{"formula": "bare Ru(0001)", "case": "surface Ru atom (bonded to 9 Ru, and to In of the adsorbate; level with the adsorbate-free surface's top heavy atom; one of 3 alike) beside reacted InCl3 (split into ClIn (on Ru) and 2 × Cl (on Ru)), coverage 0.99 per nm²", "xc": "r²SCAN ΔSCF on r²SCAN+rVV10 geometries", "remark": "its lab check passed, but had no case like this; other products may be lower", "Ru 3d5/2 core-level binding energy (CLBE, Fermi-level reference, aligned to one measured peak) [eV]": 279.61, "Ru 3d5/2 binding energy shift relative to the substrate peak [eV]": -0.38, "initial-state component of the Ru 3d5/2 binding energy shift with respect to the substrate line [eV]": -0.34, "final-state contribution to the Ru 3d5/2 core-level shift relative to the substrate peak [eV]": -0.04}
{"formula": "clean RuAl(110)", "case": "Cl atom (in Cl2Si; bonded to Si) of reacted SiCl4 (split into Cl2Si (on Ru) and 2 × Cl (on Al and Ru)), coverage = 1.00/nm2", "xc": "r²SCAN ΔSCF on r²SCAN+rVV10 geometries", "remark": "its lab check passed, but had no case like this; other products may be lower", "Cl 2p3/2 core-level binding energy (CLBE, Fermi-level reference, aligned to one measured peak) [eV]": 199.25}
{"formula": "amorphous Ga-Zn oxide (Ga:Zn = 1:1)", "case": "O atom (bonded to 2 Ga and 1 Zn; 3.19 Å from the defect) at interstitial H (charge +1; as a hydroxyl; nearest metals Ga at 2.4 Å, Ga at 2.6 Å, Zn at 2.6 Å, Zn at 2.6 Å and Zn at 2.6 Å)", "xc": "r²SCAN", "remark": "such values missed their lab check; a learned potential made the glass; includes a lasting rearrangement of the glass", "nuclear quadrupole coupling constant C_Q of ¹⁷O [MHz]": 5.53, "quadrupolar asymmetry parameter η_Q": 0.61}
{"formula": "gaseous Ru(NH2)", "case": "name: amidoruthenium", "xc": "CCSD(T)//ωB97X-D3(BJ)", "remark": "not checked against measurements; a ground state's spin is unsure", "electron affinity (adiabatic) [eV]": 0.91, "first VDE of the corresponding monoanion [eV]": 0.92}